Computed values

ordered Ba0.5Sr0.5HfO3 (P4/mmm, no. 123) (biaxially strained by -0.8% in the (110) plane) was studied in PBEsol, where its harmonic mean of the directional hole effective masses equals 1.173 m_0, its energy difference ΔE with respect to the unstrained lattice equals 2.128 meV atom⁻¹ and its average in-plane stress (tensile positive) equals -2.865 GPa.

Within rev-vdW-DF2, TlAl (Cmmm) (remark: doubtful: it includes the strain energy of another functional's geometry) is found to have an E_f of 0.29 eV atom⁻¹.

In2SeS (P-6m2) (-1.5% uniaxial strain along [11-20]) was studied in PET-OMAD-S+D3(BJ) (machine-learned potential), where its energy difference ΔE with respect to the unstrained lattice equals 1.192 meV atom⁻¹ and its stress along the uniaxial loading direction (positive for tension) equals -0.987 GPa.

ordered MgSe0.4Te0.6 (I-4m2, no. 119) was studied in RPBE, where its electron effective mass m* equals 0.20 m_0.

Fe (Im-3m) (+0.8% biaxial strain in the (001) plane) was studied in PBEsol, where its DOS near EF (about ±0.2 eV) equals 0.926 states/eV per atom, its average electron speed at the Fermi level equals 4.324 10⁵ m/s, its spin polarization near EF equals 41.69 % and its largest local magnetic moment (spin contribution) equals 2.081 Bohr magnetons. As measured, unstrained Fe (Im-3m) has an ordered moment of 2.18 μB (for Fe, net of 3d and 4s parts, neutron diffraction).

hcp nickel (P63/mmc, no. 194) was studied in PBE, where its DOS near EF (about ±0.2 eV) equals 2.084 states/eV per atom, its spin polarization near EF equals -83.52 %, its shear modulus (VRH average) equals 75.58 GPa, its modulus of elasticity (Hill average) equals 200.8 GPa, its largest local magnetic moment (spin contribution) equals 0.661 Bohr magnetons and its energy relative to the face-centred cubic (fcc) structure equals 27.49 meV atom⁻¹. As measured, Ni (Fm-3m) has a shear modulus of 77 GPa and a Young's modulus of 207 GPa. As measured, Ni (fcc, Fm-3m) has an ordered moment of 0.6 μB (for Ni, 0 K, neutron diffraction).

Au3Sr2Sb3O8 (R32, no. 155) was studied in WC (remark: doubtful: it includes the strain energy of another functional's geometry), where its E_f equals -1.12 eV atom⁻¹.

MoW2O9 (P-3m1, no. 164) (uniaxial strain ∥ [0001]: +3%) was studied in SevenNet-l3i5 (machine-learned potential), where its atomic volume equals 14.5 Å3/atom.

Within PBE, KTaO3 (Amm2) is found to have a lattice constant a of 4.026 Å, a lattice parameter b of 5.704 Å, a unit cell dimension c of 5.706 Å and a ρ_calc of 6.795 g/cm3. Measurements on KTaO3 (cubic perovskite, Pm-3m) find a density of 7.012 g/cm³.

Within PBEsol, BFO (BiFeO3) (R3c, no. 161) (biaxially strained by -0.5% in the (0001) plane) (remark: not the ground state) is found to have a net magnetization of 0.63 Bohr magnetons per atom. Experiment gives BiFeO3 (perovskite) a saturation moment per atom of 0.01 μB (in a saturating field, 5 K, weak ferromagnetism of canted antiferromagnet, epitaxial film, SQUID magnetometry).

Within MACE-MPA-0 (machine-learned potential), ZnSnSe2 (R-3m, no. 166) is found to have an E_f of -0.41 eV atom⁻¹.

Within PBEsol, CoRhRuTa (Pmmm, no. 47) is found to have a bulk modulus of 289 GPa.

Within MACE-MPA-0 (machine-learned potential), AlBP2 (R3m, no. 160) (remark: without LO-TO splitting) is found to have a maximum zone-center phonon frequency (no LO-TO splitting) of 509 1/cm.

ordered ZrS1.5Se0.5 (P3m1, no. 156) (under 1 GPa) was studied in PBE+D3(BJ), where its lattice constant a equals 3.646 Å, its unit cell dimension c equals 11.56 Å, its ρ_calc equals 4.462 g/cm3, its mean nearest-neighbour distance equals 2.571 Å and its average of the 6 shortest interatomic distances from the Zr site equals 2.583 Å.

SnSi3C4 (P-43m) was studied in HSE06@PBE, where its calculated smallest direct gap equals 2.536 eV.

WZ aluminum arsenide was studied in GW (G0W0@PBE), where its calculated smallest direct gap equals 2.519 eV. In experiments on AlAs (cubic, F-43m), the smallest direct gap is 2.95 eV.

Within PET-OMAD-S (machine-learned potential), SbNbTe4 (Imma) is found to have a wavenumber of the lowest-lying optical phonon at the Brillouin zone centre (negative if imaginary) of 12.17 1/cm.

Within HSE06@PBE, NbLi7O6 (R3, no. 146) (biaxially strained by +2% in the (10-10) plane) is found to have a calculated bandgap of 5.80 eV.

Within PBE, AlGa2Sb3 (Imm2, no. 44) is found to have an atomic volume of 30.1 Å3/atom.

Within PBE0@PBE, a two-dimensional crystal of BiSb3S6 (in-plane uniaxial ε = +2%, ⊥ shortest lattice translation) is found to have a calculated bandgap of 2.98 eV.

Within PBEsol, PbSiGe2 (Ima2, no. 46) (ordered C2 structure) is found to have a ρ_calc of 6.077 g/cm3, a mean nearest-neighbour distance of 2.488 Å, a lattice constant a of 8.368 Å, a lattice parameter b of 8.425 Å and a unit cell dimension c of 11.80 Å.

SnAu4Sb (R3, no. 146) was studied in RPBE (remark: doubtful: it includes the strain energy of another functional's geometry), where its E_f equals 0.00 eV atom⁻¹.

CeCsO2 (P4/mmm, no. 123) (uniaxial strain ∥ [001]: +1%) was studied in PET-OMat-S (machine-learned potential), where its energy difference ΔE with respect to the unstrained lattice equals 0.358 meV atom⁻¹ and its stress along the uniaxial loading direction (positive for tension) equals 0.362 GPa.

Within PBE+D3(BJ), tetragonal zinc phosphide is found to have a calculated bandgap of 0.31 eV. In experiments on it, the band gap is 1.5 eV (300 K, direct).